Simulation summary

We ran r2SCAN on InNbNi$_{2}$ [Fm$\bar{3}$m] and found that its L* value is 75, its CIE 1976 a* coordinate is 3, its colour coordinate b* is -4 and its colour coordinate C* (CIELAB) is 5.

When Zr$_{3}$GeC$_{2}$ [P6$_{3}$/mmc] is calculated with r2SCAN, the L* value is 77, the CIE 1976 a* coordinate is 0.00, the colour coordinate b* is 8 and the colour coordinate C* (CIELAB) is 8.

When Ga$_{3}$Ni$_{2}$Sc [P6/mmm] is calculated with r2SCAN, the L* value is 74, the CIE 1976 a* coordinate is 1, the colour coordinate b* is 1 and the colour coordinate C* (CIELAB) is 1.

When Sc$_{3}$O$_{2}$S$_{2}$ [C2/m] is calculated with r2SCAN, the L* value is 36, the CIE 1976 a* coordinate is 6, the colour coordinate b* is -10 and the colour coordinate C* (CIELAB) is 12.

When Ag$_{2}$Pt$_{2}$B [P4/mbm] is calculated with r2SCAN, the L* value is 71, the CIE 1976 a* coordinate is 1, the colour coordinate b* is -7 and the colour coordinate C* (CIELAB) is 7.

When Pt$_{6}$Sr$_{2}$SiAs [R$\bar{3}$m] is calculated with r2SCAN, the L* value is 75, the CIE 1976 a* coordinate is 0.00, the colour coordinate b* is 0.00 and the colour coordinate C* (CIELAB) is 0.00.

When Zn$_{2}$Ag$_{5}$Ca$_{2}$ [P4/mmm] is calculated with r2SCAN, the L* value is 91, the CIE 1976 a* coordinate is 1, the colour coordinate b* is 3 and the colour coordinate C* (CIELAB) is 3.

When GaAuZr$_{4}$N$_{2}$ [P$\bar{6}$m2] is calculated with r2SCAN, the L* value is 78, the CIE 1976 a* coordinate is 1, the colour coordinate b* is 6 and the colour coordinate C* (CIELAB) is 7.

We ran r2SCAN on In$_{2}$Mg$_{3}$Ba [P6$_{3}$/mmc] and found that its L* value is 82, its CIE 1976 a* coordinate is 2, its colour coordinate b* is 4 and its colour coordinate C* (CIELAB) is 4.

We ran r2SCAN on SnCoS [Pmn2$_{1}$] and found that its L* value is 77, its CIE 1976 a* coordinate is -4, its colour coordinate b* is 5 and its colour coordinate C* (CIELAB) is 7.

We ran r2SCAN+rVV10 on BiBa$_{2}$As$_{2}$ [Cmmm] and found that its L* value is 67, its CIE 1976 a* coordinate is 5, its colour coordinate b* is -6 and its colour coordinate C* (CIELAB) is 8.

When CrMn$_{2}$Si [Fm$\bar{3}$m] is calculated with r2SCAN, the L* value is 74, the CIE 1976 a* coordinate is 6, the colour coordinate b* is 0.00 and the colour coordinate C* (CIELAB) is 6.

We ran r2SCAN on Y2Pd2Pt4B [I4/mmm] and found that its L* value is 78, its CIE 1976 a* coordinate is 0.00, its colour coordinate b* is -4 and its colour coordinate C* (CIELAB) is 4.

We ran r2SCAN on Ta3Mo2 [I4/mmm] and found that its L* value is 80, its CIE 1976 a* coordinate is 0.00, its colour coordinate b* is 3 and its colour coordinate C* (CIELAB) is 3.

When A15 PbNb$_{3}$ [Pm$\bar{3}$n] is calculated with r2SCAN, the L* value is 79, the CIE 1976 a* coordinate is 2, the colour coordinate b* is 1 and the colour coordinate C* (CIELAB) is 2.

When Ti3Rh4Au [P4/mmm] is calculated with r2SCAN, the L* value is 80, the CIE 1976 a* coordinate is 3, the colour coordinate b* is -2 and the colour coordinate C* (CIELAB) is 3.

We ran r2SCAN on InPd$_{2}$Mg [Cmcm] and found that its L* value is 80, its CIE 1976 a* coordinate is 8, its colour coordinate b* is 23 and its colour coordinate C* (CIELAB) is 25.

When PtRhRu$_{2}$La$_{6}$ [R3] is calculated with r2SCAN, the L* value is 77, the CIE 1976 a* coordinate is -2, the colour coordinate b* is 0.00 and the colour coordinate C* (CIELAB) is 2.

When Zr$_{3}$YN$_{4}$ [Pm$\bar{3}$m] is calculated with r2SCAN, the L* value is 95, the CIE 1976 a* coordinate is -17, the colour coordinate b* is 65 and the colour coordinate C* (CIELAB) is 67.

When La2Ga3Ge2 [C2/m] is calculated with r2SCAN, the L* value is 78, the CIE 1976 a* coordinate is -1, the colour coordinate b* is 0.00 and the colour coordinate C* (CIELAB) is 1.

When AlAg$_{5}$Pd$_{2}$ [Pbam] is calculated with r2SCAN, the L* value is 86, the CIE 1976 a* coordinate is 3, the colour coordinate b* is 15 and the colour coordinate C* (CIELAB) is 15.

When La$_{3}$P [Pnma] is calculated with r2SCAN+rVV10, the L* value is 82, the CIE 1976 a* coordinate is 0.00, the colour coordinate b* is 12 and the colour coordinate C* (CIELAB) is 12.

We ran r2SCAN on ZnCu$_{2}$PtTi [P2$_{1}$/m] and found that its L* value is 78, its CIE 1976 a* coordinate is 2, its colour coordinate b* is 3 and its colour coordinate C* (CIELAB) is 4.

When BaCu2Ga3 [P6/mmm] is calculated with r2SCAN, the L* value is 85, the CIE 1976 a* coordinate is -1, the colour coordinate b* is 10 and the colour coordinate C* (CIELAB) is 10.